[HSE06] Ni₂Au₃CuSn₆ [#162], (112̄0) surface plane, film thickness 3.6 Å: work function = 4.62 eV
[HSE06] VSnO₄ [#109], (110) surface plane, film thickness 9.2 Å (remark: doubtful): electron affinity = 5.82 eV
[r²SCAN+SOC] LaPd₂Ga [#166], Al on the Ga site, 1 of 8 replaced (remark: doubtful: it includes the strain energy of another functional's geometry): substitution energy = -0.16 eV
[MACE-MPA-0+D3(BJ) (machine-learned potential)] H₂HgNBr [#51]: bulk modulus = 29 GPa
[r2SCAN] Pb₆SSe₃Te₂ [#99], neutral Te-on-Se antisite (site 1 of 3), pure-element reservoirs, 24-atom supercell: formation energy = 0.43 eV
[r2SCAN] Ti₂PdZn [#216], Ga on the Zn site, 1 of 8 replaced: substitution energy = -0.76 eV
[r²SCAN+SOC] fcc Pd, substitutional Si impurity, 1 of 27 replaced: substitution energy = -1.94 eV
[PBEsol+D3] ZnGeN₂ [#160], neutral N vacancy (next to 3 Ge and 1 Zn), pure-element reservoirs, 28-atom supercell (remark: doubtful: it includes the strain energy of another functional's geometry): formation energy = 3.00 eV
[HSE06] Zr₂TiSnO₈ [#21]: energy of mixing from ZrTiO4 and ZrSnO4 in the I-4m2 structure = 0.426 meV/atom
[HSE06] K₂Zn₂ScInCl₁₂ [#5]: volume = 28.4 Å³ per atom
[r2SCAN] ThPd₂Ge₂ [#139]: lattice constant a = 4.318 Å, lattice constant c = 10.16 Å, density = 10.35 g/cm³, mean distance to the nearest neighbour = 2.653 Å, shortest distance between two atoms = 2.461 Å
[r2SCAN] antifluorite K₂Po, (111) surface plane, film thickness 4.8 Å: surface energy = 0.15 J/m²